DFT results

Task: estimate the HSE06 hybrid DFT result for the nitrogen–gold complex (N(Si)–Au(Si)) in diamond cubic silicon [Fd-3m, #227] (charge -1, spin 1/2, about Cs symmetry, nucleus: Si with 3 Si at 2.31 to 2.35 Å and 1 Au at 2.38 Å, 2.38 Å from the atom with the most spin, mean of 2 alike) (remark: the isotropic part lacks core polarization).
Answer: isotropic hyperfine interaction with the ²⁹Si nucleus -117 MHz and silicon-29 dipolar hyperfine coupling constant (A∥ − A_iso)/2 -21.7 MHz

Q: What does r²SCAN on HSE06 geometries give for a vacant silicon site in 3C-silicon carbide (3C polytype, charge -1, spin 3/2, about Td symmetry, nucleus: Si with 4 C at 1.88 to 1.89 Å, 4.73 Å from the atom with the most spin, mean of 12 alike) (remark: the isotropic part lacks core polarization)?
A: The isotropic hyperfine interaction with the ²⁹Si nucleus is 0.67 MHz and the silicon-29 dipolar hyperfine coupling constant (A∥ − A_iso)/2 is -0.06 MHz.

Task: estimate the r²SCAN on HSE06 geometries result for the fluorine–aluminum complex (Fᵢ–Al(Si)) in quartz (silica) [P3₂21, #154] (charge -1, spin 1/2, about C1 symmetry, nucleus: Si with 4 O at 1.63 to 1.70 Å and 1 F at 1.75 Å, 1.7 Å from the atom with the most spin) (remark: the isotropic part lacks core polarization).
Answer: isotropic hyperfine interaction with the ²⁹Si nucleus 26.4 MHz and silicon-29 dipolar hyperfine coupling constant (A∥ − A_iso)/2 -1.08 MHz

Q: What does PBEsol on HSE06 geometries give for the oxygen–germanium complex (O(N)–Ge(Si)) in beta-silicon nitride [P6₃/m, #176] (charge 0, spin 1/2, on the N site with 3 Si at a mean 1.73 Å, about Cs symmetry, nucleus: Si with 4 N at 1.71 to 1.76 Å, 2.78 Å from the atom with the most spin, mean of 2 alike) (remark: this charge is never the stable one; the isotropic part lacks core polarization)?
A: The isotropic hyperfine interaction with the ²⁹Si nucleus is -1.69 MHz and the silicon-29 dipolar hyperfine coupling constant (A∥ − A_iso)/2 is -1.12 MHz.